With PBE0-D3(BJ)//ωB97X-D3(BJ), we obtain for the gas-phase bond fission of Ga(O)H yielding GaH + O (remark: not checked against measurements) a bond dissociation energy at 0 K of 4.20 eV.
With r2SCAN-D4//PBE0-D3(BJ), we obtain for the gas-phase reaction Hf(OtBu)4 + H2S → Hf(OtBu)3(SH) + tBuOH (remark: not checked against measurements) a reaction enthalpy at 298 K of 33.7 kJ/mol.
Calculations on silver replacing molybdenum at a (112)[1-10] symmetrical tilt boundary in C11b MoSi2 (with 2.44 solute atoms per square nanometre) with LAK + Landauer transport (remark: the same calculation in r2SCAN missed its lab check on pure metals' clean boundaries; the functionals differ widely on the added resistance; may not be converged; sensitive to the cell, as the crystal has few channels) yield a specific resistance added to the clean boundary's of -2.1 fΩ m², a specific resistance of 14.3 fΩ m², a mean electron reflection probability of 62.4 % and a Landauer conductance per area of 0.04367 ×10¹⁵ S/m².
With rev-vdW-DF2, we obtain for free-standing 2H-MoS2 monolayer containing Re_Mo beside V_S a most stable charge with Fermi level in mid gap of 0.00 e.
Calculations on an O atom (bonded to 3 In and 1 Ga; 2.83 Å from the defect) at an O vacancy (charge +2; the missing O was bonded to 1 In and 3 Zn; nearest metals Zn at 2.4 Å, Zn at 2.4 Å, Zn at 2.4 Å, In at 2.6 Å and Zn at 3.1 Å) in In-Ga-Zn oxide (amorphous, 1:1:4 metal atomic ratio) with r2SCAN meta-GGA (remark: such values missed their lab check; a learned potential made the glass; includes a lasting rearrangement of the glass) yield a quadrupole coupling C_Q of ¹⁷O of 2.40 MHz and a field-gradient asymmetry η of 0.74.
With HSE06 hybrid DFT, we obtain for B on Ga's site next to interstitial N in wurtzite GaN (P63mc) (charge +2, spin 1/2, about Cs symmetry, nucleus: Ga with 4 N at 1.93 to 1.95 Å, 4.98 Å from the atom with the most spin) (remark: the isotropic part lacks core polarization) a principal ⁶⁹Ga hyperfine value (smallest in size) of 6.22 MHz, a principal ⁶⁹Ga hyperfine value (middle in size) of 6.23 MHz and a principal ⁶⁹Ga hyperfine value (largest in size) of 8.01 MHz.
Calculations on Mo adatom on a free-standing 1H-NbS2 monolayer with a V_S2 column vacancy (top and bottom S of the same column missing) (initial adsorption site, periodic layer of 46 atoms per supercell) with rev-vdW-DF2 yield a work function (on the atom's side) of 5.82 eV.
With r2SCAN meta-GGA, we obtain for As at a substitutional site neighboring As at a substitutional site in Si (in the q = 0 charge state) (remark: such values missed their lab check; one k-point can split like atoms by about 0.3 eV; the frozen core may make Si's shifts 10 to 20% too large) an initial-state Si 2p binding-energy shift from the perfect crystal (mean over 3 atoms 2.7 Å from the defect's centre) of 0.28 eV, an initial-state Si 2p binding-energy shift from the perfect crystal (mean over 3 atoms 3.6 Å from the defect's centre) of 0.28 eV, an initial-state Si 2p binding-energy shift from the perfect crystal (mean over 3 atoms 4.3 Å from the defect's centre, the lower in value of 2 sorts there) of -0.06 eV, an initial-state Si 2p binding-energy shift from the perfect crystal (mean over 2 atoms 4.3 Å from the defect's centre, the higher in value of 2 sorts there) of 0.05 eV, an initial-state Si 2p binding-energy shift from the perfect crystal (mean over 3 atoms 4.9 Å from the defect's centre) of -0.01 eV and an initial-state Si 2p binding-energy shift from the perfect crystal (mean over 2 atoms 6.3 Å from the defect's centre) of -0.15 eV.
With DD-PBE0 on HSE06 geometries, we obtain for a missing Sr atom in antiferrodistortive SrTiO3 (charge -1, spin 1/2, about C1 symmetry, nucleus: Sr with 12 O at 2.55 to 3.03 Å, 3.03 Å from the atom with the most spin) (remark: this charge is never the stable one; some of the distortion may be the host's own; the isotropic part lacks core polarization) an isotropic ⁸⁷Sr hyperfine coupling a of 3.18 MHz and an axial ⁸⁷Sr hyperfine coupling b (A∥ = a + 2b) of 0.01 MHz.
With PBE0-D3(BJ) on r2SCAN+rVV10 geometries, we obtain for one HF molecule in hydrogenated amorphous silicon carbonitride (a-SiCN:H, 39 at.% H, Si36N22C28H54 cell) (bottleneck of one simulation box, ring composition Si13C10N3, nearest atom of the unperturbed glass 2 Å from the center, minimum guest–host separation r(H···H) = 1.58 Å) (remark: not checked against measurements; the glass is a bond-switching model; for the intact gas, which may also react with the glass) a barrier to permeation (highest point of the easiest path through the glass, relative to the free gas) of 0.06 eV and a barrier to diffusion (highest point of the easiest path through the glass, relative to the lowest site) of 0.73 eV.
With one-shot HSE06 on r2SCAN+rVV10 orbitals and geometries, we obtain for a freestanding anatase-phase (I41/amd) TiO2 nanosheet with (110) faces and 10 cation layers (adsorbate-free) (remark: not checked against measurements; these methods wrongly put other TiO2 phases below rutile) an energy relative to the bulk rutile (P42/mnm) phase of 293.7 meV per cation and an energy of the crystal that it was cut from relative to the bulk rutile (P42/mnm) phase of -90.5 meV per cation.
Calculations on the reaction CH2C* → CH2* + C* on Ni/Si-terminated NiSi(010) (axes b < a < c) with r2SCAN+rVV10//rev-vdW-DF2 (remark: not checked against measurements) yield a reaction energy (each species adsorbed separately) of 0.14 eV.
Calculations on the reaction cyclo[C(CH2CH3)(Si)CHCHCHCH]* → (EtCp)* + Si* on Ru/Si-terminated CsCl-type RuSi(110) with rev-vdW-DF2 (remark: not checked against measurements) yield a reaction energy (each species adsorbed separately) of 0.14 eV.
With ωB97M-V/SMD//B3LYP-D4, we obtain for the solution reaction H2O2 + Zr(OH)3(OZr(OH)3) → Zr(OH)3(OOH) + Zr(OH)4 (solvent: water) (un-ionized molecules at 1 M in pure water, without explicit solvation) (remark: checked against only a few measurements) a Gibbs energy of reaction at 25 °C of 1.4 kJ/mol and an electronic energy of reaction of 17.3 kJ/mol.
With r2SCAN+rVV10, we obtain for the band of the bend of OH bonded to two Al (the 3rd highest in wavenumber of 4 such; 2 modes per cell) at the reacting site before the step O-H* + O-MoF5* → (O)2MoF4* + HF (earlier: MoF6 binds at O-H and loses F as HF) on hydroxylated (0001) surface of α-Al2O3 at a bridging OH coverage of 15.3 nm⁻² (supercell cross-section 1.4 nm²) (remark: such values missed their lab check in r2SCAN+rVV10; less sure, as it couples to atoms that were held) a harmonic wavenumber (intensity-weighted mean) of 794 cm-1.
Calculations on a Zn atom (bonded to 4 O at 2.00 to 2.06 Å) in a-InGaZnO4 (cooling rate 3 K/ps) (pristine structure from quench run 4) with HSE06 on r2SCAN geometries (remark: such values missed their lab check; a learned potential made the glass) yield a quadrupole coupling C_Q of ⁶⁷Zn of 9.5 MHz.